Calculated properties

B2GP-PLYP-D3(BJ)//ωB97X-D3(BJ) run on gaseous IrOBr2, name: dibromooxoiridium (remark: not checked against measurements; spin-contaminated) finished: vertical ionization energy = 9.05 eV, VDE of the anion = 3.24 eV
r2SCAN+rVV10//rev-vdW-DF2 run on reaction N₂H₄* + O* → NH₂NH* + OH* on Ru(0001) precovered with 5.9 O per nm², 1.02 nm² of surface per periodic cell (remark: not checked against measurements) finished: energy change of the surface reaction, each species adsorbed on its own = -0.25 eV
DFT (PBEsol) run on polar orthorhombic (Pca21) ZrO2 with Al on 6.25% of the cation sites and compensating vacancies on 1.56% of the O sites, clamped to the polar phase's (001) plane at -2% biaxial strain, in its own lowest orientation, one quasi-random Zr30Al2O63 cell (remark: not checked against measurements) finished: relative energy with respect to the ferroelectric Pca2_1 film = -18.0 meV per formula unit
r2SCAN+rVV10 run on one Hf atom on free-standing monolayer 1T-ZrS2 with two S vacancies, one in each face and as close as they can be (remark: not checked against measurements; the empty opening is metastable; assumes that the spin changes freely) finished: cross-layer diffusion barrier starting at the landing site = 1.65 eV
r2SCAN-D4//PBE0-D3(BJ) run on gas-phase reaction Nb(NtBu)(NEt2)3 + HF → Nb(NtBu)F(NEt2)2 + HNEt2 (remark: not checked against measurements; the reactants first form a complex; the barrier from the reactants' complex may be much higher) finished: one-step barrier height in enthalpy at 298 K with respect to the free reactants = -51.2 kJ/mol
r2SCAN meta-GGA run on amorphous InGaZnO4 (cooled at 3 K/ps), In atom (bonded to 4 O; to 5 O without the defect; 2.21 Å from the defect) at an O vacancy (charge +2; the missing O was bonded to 1 In, 1 Ga and 2 Zn; nearest metals Zn at 2.1 Å, In at 2.2 Å, Zn at 2.3 Å, Ga at 2.6 Å and Ga at 3.6 Å) (remark: such values missed their lab check, which had only other elements; a learned potential made the glass; includes a lasting rearrangement of the glass; the sign means little, as η is near 1) finished: ¹¹⁵In quadrupole coupling C_Q (eQV_zz/h) = 202 MHz, ηQ = 0.96
PBEsol on r2SCAN geometries run on an extra V atom in amorphous Ti42C17N41, relaxed from the largest voids, mean over sites (remark: not checked against measurements; a learned potential made the glass) finished: formation energy in the V-rich limit (bulk V reference) = -1.11 eV
harmonic transition-state theory on optB88-vdW//rev-vdW-DF2 run on W(C₂H₅)F₂* dissociation to W(C₂H₅)F* + F* at the (110) surface of tungsten (remark: the same calculation in rev-vdW-DF2 missed its lab check on barriers) finished: log10 k_fwd (s⁻¹) at 200 °C = 10.2, log10 k_fwd (s⁻¹) at 300 °C = 10.8, log10 k_fwd (s⁻¹) at 400 °C = 11.2, log10 kb (s⁻¹ per site, unit coverages) at 300 °C = 9.3
r2SCAN+rVV10 run on Pca2₁ Hf₀.₅Zr₀.₅O₂ with 6.25% Al on cation sites, compensated by vacancies on 1.56% of O sites, in-plane lattice fixed to the polar phase's (001) plane at -2% biaxial strain, most stable orientation of this phase, one Hf₁₅Zr₁₅Al₂O₆₃ special quasirandom structure (remark: not checked against measurements) finished: pseudocubic lattice parameter, shortest axis = 4.919 Å, intermediate axis length of the pseudocubic unit cell = 5.135 Å, longest pseudocubic lattice parameter = 5.258 Å
rev-vdW-DF2 run on Cl-covered Si(110) surface, band of the symmetric Si-Cl stretch of Cl bonded to Si (one mode per cell) at the reacting site after the step SiCl2(g) + Cl* → SiCl3* (at a surface Si atom), cell covering 1.3 square nanometres (remark: the product may have lower forms) finished: harmonic normal-mode frequency = 481 cm⁻¹
HSE06 hybrid DFT run on oxygen vacancy with 2 incorporated hydrogen atoms near the interface of amorphous Al₂O₃ on amorphous InGaZn₄O₇, in the amorphous Al₂O₃, 0.7 Å away from interface 1 (remark: one site in one model) finished: total spin magnetisation in charge state 0 = 0.00 μB
RPBE-D3//r2SCAN+rVV10 run on SiHMe3 adsorbed on Ge(100)-(2×1), with one H on each dimer atom, coverage 0.78 × 10¹⁴ cm⁻², molecular state (remark: not checked against measurements) finished: adsorption energy E_ads (negative = exothermic) = -0.32 eV
r2SCAN-D4//ωB97X-D3(BJ) run on gas-phase conversion of VOCl₃ to VO(SiH₃)Cl₂ via silylation by Si₂H₆ with release of SiH₃Cl (remark: not checked against measurements; a species has a lower, rearranged form) finished: ΔH of reaction at 298 K = 39.6 kJ/mol
scalar-relativistic Hartree-Fock run on an isolated pair of neutral As and Se atoms, lowest electronic state found, relative to the separate atoms (remark: not checked against measurements) finished: energy relative to the separated atoms at R = 0.6 Å = 1018.7 eV, energy relative to the separated atoms at R = 0.7 Å = 571.6 eV, energy relative to the separated atoms at R = 0.8 Å = 328.8 eV, energy relative to the separated atoms at R = 0.9 Å = 200.2 eV, energy relative to the separated atoms at R = 1 Å = 127.5 eV, energy relative to the separated atoms at R = 1.1 Å = 83.29 eV
HSE06 on r2SCAN+rVV10 geometries run on antipolar o-Hf₀.₅Zr₀.₅O₂ (Pbca) containing 6.25% Al and 3.12% Ce on a cation basis plus compensating V_O on 1.56% of the O sublattice, zero pressure, one Zr₁₅Hf₁₄Al₂CeO₆₃ SQS (remark: not checked against measurements) finished: top of the occupied states relative to that of the polar Pca2_1 phase, anion-aligned = -0.09 eV, CBO with respect to the polar Pca21 phase, aligned at the anions = 0.17 eV
rev-vdW-DF2 run on I_Al in RhAl(110) (top surface layer, Al/Rh-terminated), I moves off-site on relaxation (remark: this method missed its lab check on pure metals) finished: substitution energy ΔE_sub (I source: HI gas minus 0.5 H₂, Al sink: solid Al) = 0.48 eV, segregation energy relative to the equivalent site 4.3 Å below the surface (negative if this site is favored) = -5.52 eV